Simulation summary

With transition-state theory on HSE06-D3(BJ)//r2SCAN+rVV10 with a ωB97M-V cluster correction, we obtain for the reaction H(g) + Cl* → HCl(g) (abstraction by a radical) at a surface Si atom on Cl-terminated Si(111) (1.15 nm² cell) (remark: r2SCAN+rVV10 missed its lab check on barriers) a log10 of the gas-surface reaction rate in s⁻¹ per free site at a reactant gas pressure of 1 Torr and 400 °C of 2.1, a log10 of the gas-surface reaction rate in s⁻¹ per free site at a reactant gas pressure of 1 Torr and 600 °C of 3.1, a log10 of the gas-surface reaction rate in s⁻¹ per free site at a reactant gas pressure of 1 Torr and 800 °C of 3.7 and a log10 of the gas-surface reaction rate in s⁻¹ per free site at a reactant gas pressure of 1 Torr and 1000 °C of 4.1.

With transition-state theory on rev-vdW-DF2//r2SCAN+rVV10, we obtain for the reaction SiH2Cl2(g) → SiHCl2* + H* (dissociative adsorption; SiHCl2 goes to the Sn atom and H to the Ge atom) at neighbouring atoms of two dimers in one row (bare Ge and bare Sn) on 2×1-reconstructed clean Ge(001) (2.56 nm² cell) (remark: r2SCAN+rVV10 missed its lab check on barriers) a log10 of the gas-surface reaction rate in s⁻¹ per free site at a reactant gas pressure of 1 Torr and 300 °C of -1.3, a log10 of the gas-surface reaction rate in s⁻¹ per free site at a reactant gas pressure of 1 Torr and 400 °C of -0.9, a log10 of the gas-surface reaction rate in s⁻¹ per free site at a reactant gas pressure of 1 Torr and 500 °C of -0.6, a log10[k(300 °C)/s⁻¹], starting from the adsorbed state of 6.9, a log10[k(400 °C)/s⁻¹], starting from the adsorbed state of 7.5 and a log10[k(500 °C)/s⁻¹], starting from the adsorbed state of 8.1.

With transition-state theory on HSE06-D3(BJ)//r2SCAN+rVV10 with a CCSD(T) cluster correction, we obtain for the etch step (*N)2(*NH)SnF + H2O(g) → (*N)2SnF(OH)···*NH2 (H2O adding across the Sn-N back bond (to *NH); Sn in place of the reacting Si atom) on β-Si3N4(0001) with surface group densities of 6.0 nm⁻² for NH2 and 6.0 nm⁻² for NH (1.50 nm² cell) (remark: r2SCAN+rVV10 missed its lab check on barriers) a log₁₀[r(1 Torr, 25 °C)/s⁻¹] for reaction from the gas phase (r per free site) of -3.4, a log₁₀[r(1 Torr, 250 °C)/s⁻¹] for reaction from the gas phase (r per free site) of -1.3, a log₁₀[r(1 Torr, 600 °C)/s⁻¹] for reaction from the gas phase (r per free site) of -0.1, a log base 10 of the per-second reaction rate constant of the adsorbed species at 25 °C of 2.6, a log base 10 of the per-second reaction rate constant of the adsorbed species at 250 °C of 7.2 and a log base 10 of the per-second reaction rate constant of the adsorbed species at 600 °C of 9.7.

Calculations on the ligand transfer F* + Al(CH3)3 → CH3* + AlF(CH3)2, which hands CH3 to a top Si atom (originally bonded to 3 O and 1 F) on a-SiO2 with an areal fluorine density of 4.1×10¹⁴ cm⁻² (1.45 nm² cell) with transition-state theory on ωB97M-V//r2SCAN+rVV10 (remark: r2SCAN+rVV10 missed its lab check on barriers; one patch of a glass that a learned potential made) yield a log10 of the rate of passing over the activation barrier in s⁻¹ per available site, gas reactant at 1 Torr, 150 °C of -5.0, a log10 of the rate of passing over the activation barrier in s⁻¹ per available site, gas reactant at 1 Torr, 250 °C of -4.2, a log10 of the rate of passing over the activation barrier in s⁻¹ per available site, gas reactant at 1 Torr, 350 °C of -3.7, a log10 of the kinetic constant in s⁻¹ for the adsorbed molecule passing over the barrier at 150 °C of -0.4, a log10 of the kinetic constant in s⁻¹ for the adsorbed molecule passing over the barrier at 250 °C of 1.7 and a log10 of the kinetic constant in s⁻¹ for the adsorbed molecule passing over the barrier at 350 °C of 3.1.

Calculations on the reaction H2O(g) → OH* + H* (dissociative adsorption) at the two atoms of one dimer (bare Ge and bare Ge) on 2×1-reconstructed clean Si(001) (2.36 nm² cell) with transition-state theory on RPBE//r2SCAN+rVV10 (remark: r2SCAN+rVV10 missed its lab check on barriers) yield a log10 of the gas-surface reaction rate in s⁻¹ per free site at a reactant gas pressure of 1 Torr and 400 °C of -2.5, a log10 of the gas-surface reaction rate in s⁻¹ per free site at a reactant gas pressure of 1 Torr and 600 °C of -1.4, a log10 of the gas-surface reaction rate in s⁻¹ per free site at a reactant gas pressure of 1 Torr and 800 °C of -0.7 and a log10 of the gas-surface reaction rate in s⁻¹ per free site at a reactant gas pressure of 1 Torr and 1000 °C of -0.1.

Calculations on the reaction SiH4(g) → SiH3* + H* (dissociative adsorption) at the two atoms of one dimer (bare As and bare As) on bare GaAs(001)-β2(2×4) (the dimer is a top one, 2.55 nm² cell) with transition-state theory on ωB97M-V//r2SCAN+rVV10 (remark: r2SCAN+rVV10 missed its lab check on barriers; a lower path may exist) yield a log10 of the gas-surface reaction rate in s⁻¹ per free site at a reactant gas pressure of 1 Torr and 400 °C of -12.6, a log10 of the gas-surface reaction rate in s⁻¹ per free site at a reactant gas pressure of 1 Torr and 550 °C of -9.6, a log10 of the gas-surface reaction rate in s⁻¹ per free site at a reactant gas pressure of 1 Torr and 700 °C of -7.6, a log10[k(400 °C)/s⁻¹], starting from the adsorbed state of -6.2, a log10[k(550 °C)/s⁻¹], starting from the adsorbed state of -2.8 and a log10[k(700 °C)/s⁻¹], starting from the adsorbed state of -0.5.

Calculations on the reaction In(CH3)3(g) + NH2* → NH(In(CH3)2)* + CH4(g) (exchange with a surface group; the two bonds swap partners) at a surface Ga atom on (0001) surface of GaN, hydrogen-terminated away from the reaction site (H on three top atoms in four, a neighbouring Ga bears H, 1.05 nm² cell) with transition-state theory on ωB97M-V//r2SCAN+rVV10 (remark: not checked against measurements; a higher saddle may lie on the way; the saddle covers only a later part of the step; the surface rearranged as it relaxed) yield a log10 of the gas-surface reaction rate in s⁻¹ per free site at a reactant gas pressure of 1 Torr and 700 °C of 4.1, a log10 of the gas-surface reaction rate in s⁻¹ per free site at a reactant gas pressure of 1 Torr and 900 °C of 3.4, a log10 of the gas-surface reaction rate in s⁻¹ per free site at a reactant gas pressure of 1 Torr and 1100 °C of 2.9, a log10 k_int (k_int in s⁻¹, from an intermediate) at 700 °C of 3.5, a log10 k_int (k_int in s⁻¹, from an intermediate) at 900 °C of 5.2 and a log10 k_int (k_int in s⁻¹, from an intermediate) at 1100 °C of 6.3.

With transition-state theory on rev-vdW-DF2//r2SCAN+rVV10, we obtain for the reaction Si2H6(g) → Si2H5* + H* (dissociative adsorption) at the two atoms of one dimer (bare Si and bare Si) on clean Si0.75Ge0.25(001)-(2×1), coherently strained to the Si lattice constant (−1.0%) (2.36 nm² cell) (remark: r2SCAN+rVV10 missed its lab check on barriers; one random arrangement of the alloy) a log10 of the gas-surface reaction rate in s⁻¹ per free site at a reactant gas pressure of 1 Torr and 400 °C of 2.9, a log10 of the gas-surface reaction rate in s⁻¹ per free site at a reactant gas pressure of 1 Torr and 600 °C of 2.5, a log10 of the gas-surface reaction rate in s⁻¹ per free site at a reactant gas pressure of 1 Torr and 800 °C of 2.3, a log10 of the gas-surface reaction rate in s⁻¹ per free site at a reactant gas pressure of 1 Torr and 1000 °C of 2.2, a log10[k(400 °C)/s⁻¹], starting from the adsorbed state of 10.0 and a log10[k(600 °C)/s⁻¹], starting from the adsorbed state of 10.3.